{"formula": "Si0.5Ge0.5(100)-(2×1), with one H on each dimer atom", "case": "etch step (*Si)GeF3 + HF(g) → *SiH + GeF4(g) (HF breaking the last Ge-Si back bond; once the site has reacted with 2 HF), at the Ge that starts bonded to F at 1.73, F at 1.75, F at 1.75 and Si at 2.39 Å, whose 2.39 Å bond breaks, 1.22 nm² cell", "xc": "rev-vdW-DF2//r2SCAN+rVV10", "remark": "r2SCAN+rVV10 missed its lab check on barriers; one random arrangement of the alloy", "E(TS) − E(adsorbed reactants) [eV]": 2.06, "transition state energy ETS referenced to the free reactants [eV]": 1.65}
{"formula": "β-Si3N4(0001) terminated with 6.0 NH2 and 6.0 NH groups per nm²", "case": "reaction N-H* + N-AlMe(OiPr)* → (N)2Al(OiPr)* + CH4 (later ligand exchange; following N-H* + AlMe2(OiPr) → N-AlMe(OiPr)* + CH4; the grafted Al is bonded to one N and two NH2 of the surface), calculated in a cell of 1.50 square nanometers", "xc": "rev-vdW-DF2//r2SCAN+rVV10", "remark": "r2SCAN+rVV10 missed its lab check on barriers; a higher saddle may lie on the way; other bonds change too", "barrier height ΔE‡ [eV]": 0.99, "ΔE‡_rev (adsorbed products → TS) [eV]": 1.25}
{"formula": "otherwise clean Ge(001)-2×1", "case": "reaction SiHCl2* → SiCl2* + H* (decomposition of an adsorbed fragment; the group's H moves to a surface Ge atom that is bonded to its site, and its Si atom bonds to a surface Ge atom that is bonded to its site) at neighbouring atoms of two dimers in one row (Ge-SiHCl2 and Ge-H), 2.56 nm² cell", "xc": "RPBE//r2SCAN+rVV10", "remark": "r2SCAN+rVV10 missed its lab check on barriers; the reference surface relaxed to a lower form", "E_act [eV]": 0.87, "reverse barrier [eV]": 0.55}
{"formula": "hydroxylated anatase TiO2(001) surface with a terminal OH density of 4.7 nm⁻²", "case": "reaction O-H* + O-Ti(C5Me5)(OMe)2* → (O)2Ti(C5Me5)(OMe)* + MeOH (later ligand exchange; following O-H* + Ti(C5Me5)(OMe)3 → O-Ti(C5Me5)(OMe)2* + MeOH; the grafted Ti is bonded to one O of the surface), cell cross-section 1.28 nm² parallel to the surface", "xc": "HSE06-D3(BJ)//r2SCAN+rVV10", "remark": "r2SCAN+rVV10 missed its lab check on barriers; a lower path may exist", "E_act [eV]": 0.46, "ΔE‡_rev (adsorbed products) [eV]": 0.33, "energetic span δE, max(Ej − Ei) with state j after state i, desorption included [eV]": 0.48}